Compound  Space group  System  Theory  Remark  Result
SnO  Pmn2_1  sheared by +3.6% between the [100] and [001] axes  rVV10  -  energy relative to the unstrained cell 1.697 meV/atom; shear stress 0.762 GPa
B2 RuAl  Pm-3m  +0.75% biaxial strain in the (110) plane  PET-MAD-S 1.6 (machine-learned potential)  -  energy relative to the unstrained cell 1.773 meV/atom; mean in-plane stress, positive in tension 2.797 GPa
ZnGeP2  P-4m2  +3% (001) biaxial strain  DFT-PBEsol  -  energy relative to the unstrained cell 12.92 meV/atom; mean in-plane stress, positive in tension 3.538 GPa
Sc3AlSi2  Immm  sheared by +2.25% between the [100] and [010] axes  SevenNet-0 (machine-learned potential)  -  energy relative to the unstrained cell 1.534 meV/atom; shear stress 1.162 GPa
Cs2LiAuF6  I4/mmm  sheared by +4.5% between the [110] and [001] axes  DFT-PBEsol  -  energy relative to the unstrained cell 1.646 meV/atom; shear stress 0.678 GPa
PbCl2  P2_1/m  +1.5% (100) biaxial strain  SevenNet-l3i5 (machine-learned potential)  -  energy relative to the unstrained cell 1.256 meV/atom; mean in-plane stress, positive in tension 0.425 GPa
InGa2BAs4  R3m  -2.4% biaxial (0001) strain at constant perpendicular cell length  HISS  -  energy relative to the unstrained cell 15.53 meV/atom; mean in-plane stress, positive in tension -5.095 GPa
BaZrO3  I4/mcm  -1.5% (001) biaxial strain  rigid-ion Morse (force field)  doubtful  energy relative to the unstrained cell 9.321 meV/atom; mean in-plane stress, positive in tension -7.007 GPa
NaBrF2  P63/mmc  -1% uniaxial strain along [0001]  rSCAN  -  energy relative to the unstrained cell 0.440 meV/atom; uniaxial stress, positive in tension -0.544 GPa
Al2GeS  I-42d  -1.5% biaxial (110) strain at constant perpendicular cell length  DFT (r2SCAN)  -  energy relative to the unstrained cell 5.412 meV/atom; mean in-plane stress, positive in tension -2.724 GPa
ordered Sc0.5Al0.5N  P3m1  +2% (11-20) biaxial strain  DFT-PBEsol  -  energy relative to the unstrained cell 7.188 meV/atom; mean in-plane stress, positive in tension 4.939 GPa
B2PAs  I-42d  +1.6% biaxial (100) strain at constant perpendicular cell length  DFT (r2SCAN)  -  energy relative to the unstrained cell 7.562 meV/atom; mean in-plane stress, positive in tension 5.950 GPa
rhombohedral KNbO3  R3m  +3% shear strain between [11-20] and [1-100]  mBEEF  -  energy relative to the unstrained cell 2.380 meV/atom; shear stress 1.903 GPa
Zr4CN  Cmmm  -1% (010) biaxial strain  PET-OMAD-S (machine-learned potential)  -  energy relative to the unstrained cell 4.142 meV/atom; mean in-plane stress, positive in tension -4.029 GPa
SrZrSi2O7  C2  +2% biaxial strain in the (001) plane  rigid-ion Morse (force field)  -  energy relative to the unstrained cell 6.422 meV/atom; mean in-plane stress, positive in tension 3.916 GPa
In5As4Sb  I-4m2  +2.4% uniaxial strain along [001]  DFT-PBEsol  -  energy relative to the unstrained cell 2.403 meV/atom; uniaxial stress, positive in tension 1.121 GPa
zinc-blende GaN  F-43m  +1% biaxial strain in the (110) plane  PET-OMat-S (machine-learned potential)  -  energy relative to the unstrained cell 2.729 meV/atom; mean in-plane stress, positive in tension 3.662 GPa
K2CdSnS4  I-42m  +1.5% (110) biaxial strain  DFT (LDA)  -  energy relative to the unstrained cell 2.326 meV/atom; mean in-plane stress, positive in tension 1.030 GPa
2H-WSe2  P6_3/mmc  uniaxial ε_[11-20] = +1%, ε⊥ = 0  r2SCAN+D3(BJ)  -  energy relative to the unstrained cell 1.203 meV/atom; uniaxial stress, positive in tension 1.952 GPa
InAl4SbAs4  R3m  +0.5% biaxial strain in the (11-20) plane  DFT-PBEsol  -  energy relative to the unstrained cell 0.506 meV/atom; mean in-plane stress, positive in tension 0.644 GPa
D022 VAl3  I4/mmm  +1% biaxial strain in the (110) plane, other dimensions held  HISS  -  energy relative to the unstrained cell 3.206 meV/atom; mean in-plane stress, positive in tension 3.526 GPa
HfAuAl  F-43m  +1% (001) biaxial strain  DFT (LDA)  -  energy relative to the unstrained cell 2.526 meV/atom; mean in-plane stress, positive in tension 2.066 GPa
GaAlSeS  P3m1  -3% biaxial strain in the (0001) plane  PBEsol+D3(BJ)  -  energy relative to the unstrained cell 16.85 meV/atom; mean in-plane stress, positive in tension -4.215 GPa
B19 TiAu martensite  -  -3% (100) biaxial strain  PET-OMat-S (machine-learned potential)  -  energy relative to the unstrained cell 23.48 meV/atom; mean in-plane stress, positive in tension -7.735 GPa
MgY3C  Pm-3m  +3% [110] uniaxial strain  SevenNet-0 (machine-learned potential)  -  energy relative to the unstrained cell 4.727 meV/atom; uniaxial stress, positive in tension 2.071 GPa
K2TlCl3  Immm  +1.5% biaxial (100) strain at constant perpendicular cell length  DFT (r2SCAN)  -  energy relative to the unstrained cell 1.988 meV/atom; mean in-plane stress, positive in tension 0.642 GPa
γ-MoC  P-6m2  +1% (10-10) biaxial strain  PET-OMAD-S (machine-learned potential)  -  energy relative to the unstrained cell 4.388 meV/atom; mean in-plane stress, positive in tension 6.895 GPa
InBiO2  P6_3/mmc  -1.2% (11-20) biaxial strain  PET-OMat-S (machine-learned potential)  -  energy relative to the unstrained cell 3.030 meV/atom; mean in-plane stress, positive in tension -2.423 GPa
La4PAsSb2  P2/m  +1% [001] uniaxial strain  PET-OMat-S (machine-learned potential)  -  energy relative to the unstrained cell 0.671 meV/atom; uniaxial stress, positive in tension 0.668 GPa
Ga7AlN5As3  P3m1  -3% (0001) biaxial strain  SevenNet-0 (machine-learned potential)  -  energy relative to the unstrained cell 8.560 meV/atom; mean in-plane stress, positive in tension -2.835 GPa
2H-SiC  P6_3mc  -0.8% [1-100] uniaxial strain  SCAN  -  energy relative to the unstrained cell 1.079 meV/atom; uniaxial stress, positive in tension -4.134 GPa
Bi2SiO5  Cmc2_1  -1% [100] uniaxial strain  DFT (r2SCAN)  -  energy relative to the unstrained cell 0.437 meV/atom; uniaxial stress, positive in tension -0.985 GPa